DFT results

Q: What does r2SCAN with the gap of HSE06, with independent particles give for ZnBeTe₂ in Pna2₁?
A: The extinction coefficient k of the film at 633 nm is 0.00 and the Re(ñ) of the film at 633 nm is 2.82.

Task: estimate the r2SCAN with the gap of HSE06, with independent particles result for Zn₂BeTe₃ in Imm2.
Answer: extinction coefficient k of the film at 633 nm 0.00 and Re(ñ) of the film at 633 nm 2.88

Q: What does r2SCAN with the gap of HSE06, with independent particles give for WSb₂O₆ in Pc?
A: The extinction coefficient k of the film at 633 nm is 0.00 and the Re(ñ) of the film at 633 nm is 2.34.

Q: What does r2SCAN+rVV10 with the gap of HSE06, with independent particles give for rhombohedral boron monosulfide?
A: The extinction coefficient k of the film at 633 nm is 0.00 and the Re(ñ) of the film at 633 nm is 2.47.

Task: estimate the r2SCAN+rVV10 with the gap of HSE06, with independent particles result for AgBiHg2Ti4O12 in Immm.
Answer: extinction coefficient k of the film at 633 nm 0.00 and Re(ñ) of the film at 633 nm 2.78

Q: What does r2SCAN with the gap of HSE06, with independent particles give for TiSn₂GeO₆ in R3m?
A: The extinction coefficient k of the film at 633 nm is 0.00 and the Re(ñ) of the film at 633 nm is 2.60.

Q: What does r2SCAN with the gap of HSE06, with independent particles give for AgCdGaSiP₂S₂ in P4̄2₁m?
A: The extinction coefficient k of the film at 633 nm is 0.00 and the Re(ñ) of the film at 633 nm is 2.85.

Task: estimate the r2SCAN with the gap of HSE06, with independent particles result for Mg₂OSe in Pmmn.
Answer: extinction coefficient k of the film at 633 nm 0.00 and Re(ñ) of the film at 633 nm 2.25

Task: estimate the r2SCAN with the gap of HSE06, with independent particles result for MgCdS2 in P-4m2.
Answer: extinction coefficient k of the film at 633 nm 0.00 and Re(ñ) of the film at 633 nm 2.20

Task: estimate the r2SCAN with the gap of HSE06, with independent particles result for CaAuTiNbO₆ in R3.
Answer: extinction coefficient k of the film at 633 nm 0.00 and Re(ñ) of the film at 633 nm 2.49